First-principles data

intermetallic MoAl12 in Im-3, no. 204 (face: (1 1 0), rich: Al) was studied in r2SCAN meta-GGA, where its surface energy of the lowest termination of (110) where Al is richest equals 1.16 J/m².
Cu/Ir(111) at +1.5% strain, 400 °C was studied in RPBE, where its lowest exchange energy with the second layer equals 0.88 eV and its CO adsorption energy equals -0.797 eV.
Na3YCl6 in R-3 (element: Na, temperature: 600, vacancies: 2) was studied in PET-MAD corrected by r2SCAN+rVV10, by classical dynamics (remark: the mean slope of a curved Arrhenius plot), where its activation energy of Na's diffusion with 2% of its sites empty, in dynamics under a potential corrected by DFT equals 0.75 eV.
A (201)-oriented surface of intermetallic Th2Ir2Pb in P4/mbm, no. 127 was studied in RPBE (remark: on (201), nearest to Ir and Th), where its barrier to splitting gaseous N2 in RPBE equals 1.55 eV, its barrier to splitting adsorbed N2 in RPBE equals 1.65 eV, its transition-state energy for splitting N2 in RPBE equals 1.55 eV and its energy of N2's fragments side by side in RPBE equals 0.12 eV.
Within r2SCAN meta-GGA, CuAlTe2 (copper aluminium ditelluride) in Pna21, no. 33 is found to have a calculated least direct gap of 1.71 eV. Experiment gives CuAlTe2 (I-42d) a band gap of 2.06 eV (approximate).
Ge3SiO8 in P3221, no. 154 was studied in r2SCAN meta-GGA, where its volume equals 13 Å³ per atom.
Si: the Si(001) surface with 1 Ge, 4 O and 1 H added, and 1 Si removed, structure 6da6ae was studied in PBEsol, where its energy from the start equals -1.26 eV.
Within HSE06, with the vacuum from r2SCAN+rVV10, the (0001) surface of BiHgO2Cl in R-3m is found to have an ionisation energy by HSE06 of 8.48 eV and an electron affinity by HSE06 at the most stable face of 5.35 eV.
Within r2SCAN, 4H-SiC:Al ([Al] = 10^18.3 cm⁻³, growth temperature 1700 °C, anion share 1) is found to have a log10 of the holes per cm³ of 17.67 and a supersaturation of -1.34 eV.
Sc3Mn3SiAs2 in P-62m, no. 189 was studied in r2SCAN meta-GGA, where its largest atomic moment equals 3.23 μB, its magnetisation equals 0.65 T, its size of the spin polarisation at Fermi level equals 23 % and its lead of parallel spins over the best other order equals 24 meV per magnetic atom.
A (001)-oriented surface of calcium scandium silicide (CaScSi) in I4/mmm, no. 139 was studied in r2SCAN meta-GGA, where its work function equals 2.6 eV.
Within HSE06 hybrid DFT, lanthanum copper titanium sulfide (La3CuTiS7) in P63, no. 173 is found to have a calculated band gap of 2.6 eV.
A (001)-oriented surface of lanthanum ruthenium germanide (LaRuGe) in P4/nmm, no. 129 was studied in learned potential, on a structure that it relaxed and DFT didn't, where its adsorption energy of H by a learned potential, which relaxed the structure equals -0.08 eV, its adsorption energy of CH3 by a learned potential, which relaxed the structure equals 0.60 eV and its adsorption energy of H less that of CH3 by a learned potential, which relaxed the structure equals -0.68 eV.
A (0001)-oriented surface of intermetallic Sr3NiRh in R3m, no. 160 was studied in r2SCAN+rVV10, where its surface energy equals 0.4 J/m².
Within r2SCAN meta-GGA, a (011)-oriented surface of intermetallic CaAg2 in Imma, no. 74 is found to have a work function of 3.0 eV.
Within HSE06 hybrid DFT, Li4O(OH)2 in I4/mmm, no. 139 is found to have a calculated band gap of 5.7 eV.